compound & theory & activation energy relative to the separately adsorbed reactants [eV] \\
\hline
conversion of ScBr$_3$* + Al* to ScBr$_2$* + AlBr* over Al$_3$Sc(111) with a mixed Al–Sc termination & RPBE//rev-vdW-DF2 & 0.71 \\